{"compound": "LuTaO4 (lutetium orthotantalate)", "space_group": "I41/a, No. 88", "system": "W_{Ta} defect", "method": "r2SCAN with HSE06 band edges", "unpaired electrons (charge +1)": 0.00, "unpaired electrons (charge 0)": 1, "unpaired electrons (charge -1)": 2}
{"compound": "SrSeO4", "space_group": "P21/c", "system": "N on O's site, site 4e at 0.33 0.61 0.02", "method": "r2SCAN with HSE06 band edges", "remark": "further charges may be stable", "unpaired electrons (charge +3)": 0.00, "unpaired electrons (charge +1)": 0.00, "unpaired electrons (charge 0)": 1, "unpaired electrons (charge -1)": 0.00}
{"compound": "Ca2(C2O4)Cl2·2H2O", "space_group": "C2/m", "system": "S on O's site, site 8j at 0.11 0.32 0.99", "method": "r2SCAN with HSE06 band edges", "remark": "further charges may be stable", "unpaired electrons (charge +2)": 0.00, "unpaired electrons (charge +1)": 1, "unpaired electrons (charge 0)": 0.00}
{"compound": "TaKS5", "space_group": "P21/c, No. 14", "system": "F_{S} defect, Wyck. 4e, frac. coords [0.45, 0.08, 0.05]", "method": "r2SCAN with HSE06 band edges", "unpaired electrons (charge +1)": 0.00, "unpaired electrons (charge 0)": 1, "unpaired electrons (charge -1)": 0.00}
{"compound": "3R-CuYO2", "system": "Cu_{Y} defect", "method": "r2SCAN with HSE06 band edges", "remark": "further charges may be stable", "unpaired electrons (charge 0)": 2, "unpaired electrons (charge -1)": 1, "unpaired electrons (charge -2)": 0.00, "unpaired electrons (charge -4)": 0.00}
{"compound": "Sn3TeSe8", "space_group": "R-3m, No. 166", "system": "Co_{Sn} defect", "method": "r2SCAN+rVV10 with HSE06 band edges", "unpaired electrons (charge 0)": 1, "unpaired electrons (charge -1)": 0.00}
{"compound": "Al4InSb5", "space_group": "Imm2, No. 44", "system": "Sn_{In} defect", "method": "r2SCAN+rVV10 with HSE06 band edges", "unpaired electrons (charge +1)": 0.00, "unpaired electrons (charge 0)": 1, "unpaired electrons (charge -1)": 0.00}
{"compound": "Ag2BiSbSe4", "space_group": "Imma", "system": "Sn on Bi's site", "method": "r2SCAN with HSE06 band edges", "unpaired electrons (charge 0)": 1, "unpaired electrons (charge -1)": 0.00}
{"compound": "Y2Mo3O12 (yttrium molybdate)", "space_group": "Pba2, No. 32", "system": "F_{O} defect, Wyckoff site 4c, atomic coordinates 0.18, 0.37, 0.64", "method": "r2SCAN with HSE06 band edges", "unpaired electrons (charge +1)": 0.00, "unpaired electrons (charge 0)": 1}
{"compound": "SrV2O6 (strontium metavanadate)", "space_group": "C2/m, No. 12", "system": "W_{V} defect", "method": "r2SCAN with HSE06 band edges", "remark": "further charges may be stable; The perfect crystal gains by a distortion that a defect or a carrier set off in another calculation, so it is probably unstable at 0 K, and these numbers are for the undistorted form", "unpaired electrons (charge +1)": 0.00, "unpaired electrons (charge 0)": 1}
{"compound": "BeAg2SiS4", "space_group": "I-4, No. 82", "system": "v_{Be} defect", "method": "r2SCAN with HSE06 band edges", "remark": "further charges may be stable", "unpaired electrons (charge +2)": 0.00, "unpaired electrons (charge +1)": 1, "unpaired electrons (charge 0)": 0.00, "unpaired electrons (charge -2)": 0.00}
{"compound": "Mg2ZnO3", "space_group": "P-3m1", "system": "O vacancy, site 2d at 1/3 2/3 0.83", "method": "r2SCAN with HSE06 band edges", "remark": "further charges may be stable", "unpaired electrons (charge +2)": 0.00, "unpaired electrons (charge +1)": 1, "unpaired electrons (charge 0)": 0.00}
{"compound": "BeCN2", "space_group": "I-4m2, No. 119", "system": "Sc_{Be} defect", "method": "r2SCAN with HSE06 band edges", "unpaired electrons (charge +1)": 0.00, "unpaired electrons (charge 0)": 1, "unpaired electrons (charge -1)": 0.00, "unpaired electrons (charge -3)": 0.00}
{"compound": "CaSrF4", "space_group": "R-3m, No. 166", "system": "O_{F} defect, Wyckoff site 6c, atomic coordinates 0, 0, 0.38", "method": "r2SCAN with HSE06 band edges", "unpaired electrons (charge +2)": 1, "unpaired electrons (charge +1)": 0.00, "unpaired electrons (charge 0)": 1, "unpaired electrons (charge -1)": 0.00}
{"compound": "Sn3In4O12", "space_group": "P1, No. 1", "system": "v_{Sn} defect, at (0.26, 0.08, 0.54), Wyckoff 1a", "method": "r2SCAN with HSE06 band edges", "remark": "further charges may be stable", "unpaired electrons (charge +4)": 0.00, "unpaired electrons (charge +3)": 1, "unpaired electrons (charge +1)": 1, "unpaired electrons (charge 0)": 0.00, "unpaired electrons (charge -4)": 0.00}
{"compound": "BaSi7P10", "space_group": "P1, No. 1", "system": "v_{P} defect, at (0.54, 0.17, 0.91), Wyckoff 1a", "method": "r2SCAN with HSE06 band edges", "unpaired electrons (charge +1)": 0.00, "unpaired electrons (charge 0)": 1, "unpaired electrons (charge -1)": 0.00}